DFT results

crystal & space group & functional & result \\
\hline
Rb2Pu2HfSe6 & C2/m & r2SCAN+rVV10 & mean Bader charge (Rb) 0.81 e; mean Bader charge (Pu) 1.73 e; mean Bader charge (Hf) 2.13 e; mean Bader charge (Se) -1.20 e \\
Ti$_{3}$Ru$_{4}$Al & I4/mmm, No. 139 & DFT (r2SCAN) & mean Bader charge (Ti) 1.45 e; mean Bader charge (Ru) -1.55 e; mean Bader charge (Al) 1.84 e \\
MoRh$_{5}$Zn$_{4}$ & P4/mmm, No. 123 & DFT (r2SCAN) & mean Bader charge (Mo) 0.82 e; mean Bader charge (Rh) -0.52 e; mean Bader charge (Zn) 0.45 e \\
Cs2RbTiF6 & P-1 & r2SCAN+U & mean Bader charge (Cs) 0.92 e; mean Bader charge (Rb) 0.90 e; mean Bader charge (Ti) 2.19 e; mean Bader charge (F) -0.82 e \\
Eu$_{2}$RhIrSn$_{4}$ & Amm2, No. 38 & DFT (r2SCAN) & mean Bader charge (Eu) 1.30 e; mean Bader charge (Rh) -1.11 e; mean Bader charge (Ir) -1.48 e; mean Bader charge (Sn) 0.00 e \\
TaIrSi & Pnma, No. 62 & DFT (r2SCAN) & mean Bader charge (Ta) 1.40 e; mean Bader charge (Ir) -1.84 e; mean Bader charge (Si) 0.45 e \\
Y$_{2}$Ru$_{5}$Ga$_{9}$ & I4/mmm, No. 139 & DFT (r2SCAN) & mean Bader charge (Y) 1.63 e; mean Bader charge (Ru) -0.76 e; mean Bader charge (Ga) 0.06 e \\
CaLaPt2Ga2 & P-3m1 & DFT (r2SCAN) & mean Bader charge (Ca) 1.41 e; mean Bader charge (La) 1.62 e; mean Bader charge (Pt) -1.58 e; mean Bader charge (Ga) 0.07 e \\
CaMgZn$_{4}$ & F-43m, No. 216 & DFT (r2SCAN) & mean Bader charge (Ca) 1.29 e; mean Bader charge (Mg) 1.48 e; mean Bader charge (Zn) -0.69 e \\
LaHfCo & P4/nmm, No. 129 & DFT (r2SCAN) & mean Bader charge (La) 0.86 e; mean Bader charge (Hf) 1.07 e; mean Bader charge (Co) -1.94 e \\
FeCo$_{5}$Ge$_{3}$ & P6$_{3}$/mcm, No. 193 & DFT (r2SCAN) & mean Bader charge (Fe) 0.40 e; mean Bader charge (Co) -0.07 e; mean Bader charge (Ge) -0.02 e \\
SrMnAl9 & P63/mmc & DFT (r2SCAN) & mean Bader charge (Sr) 1.33 e; mean Bader charge (Mn) -4.03 e; mean Bader charge (Al) 0.30 e \\
AgPdRhF$_{6}$ & P4$_{2}$nm, No. 102 & DFT (r2SCAN) & mean Bader charge (Ag) 0.89 e; mean Bader charge (Pd) 1.31 e; mean Bader charge (Rh) 1.67 e; mean Bader charge (F) -0.65 e \\
YPdPtZn & R3m, No. 160 & DFT (r2SCAN) & mean Bader charge (Y) 1.80 e; mean Bader charge (Pd) -0.80 e; mean Bader charge (Pt) -1.34 e; mean Bader charge (Zn) 0.34 e \\
Hf$_{2}$ZrSi & Cmcm, No. 63 & DFT (r2SCAN) & mean Bader charge (Hf) 0.57 e; mean Bader charge (Zr) 0.96 e; mean Bader charge (Si) -2.10 e \\
Cs$_{2}$TlNiOF$_{5}$ & I4mm, No. 107 & r2SCAN+U & mean Bader charge (Cs) 0.90 e; mean Bader charge (Tl) 1.73 e; mean Bader charge (Ni) 1.48 e; mean Bader charge (O) -1.13 e; mean Bader charge (F) -0.78 e \\